Computed values

1. Mn2Fe3Al4 (P-3m1, trigonal): PET-OMat-S (machine-learned potential) bulk modulus 113 GPa
2. Na5GaGe2 (P2_1/m, monoclinic): PET-OMat-S (machine-learned potential) formation energy -0.14 eV/atom
3. PdAgO2 (P2/m, monoclinic): DFT (r2SCAN) shortest distance between two atoms 2.011 Å
4. TiV6Mn2 (C2/m, monoclinic): DFT-PBEsol formation energy -0.16 eV/atom